a mean-field microkinetic model on r2SCAN+rVV10//rev-vdW-DF2 (worse than guessing on published processes) predicts that MoI4/SiH4 thermal ALD of MoSi2 on Mo/Si-terminated tetragonal MoSi2(110) (doses: 10 Pa for 2 s then 100 Pa for 10 s, with 5 s purges) (remark: this model missed its lab check; growth from the precursor alone may be false; no growth of MoSi2; that may be false, as this functional puts deposition too far uphill) has a net Mo growth per cycle (400 °C) of 0.016 atoms/nm² and a net Si growth per cycle (400 °C) of 0.032 atoms/nm².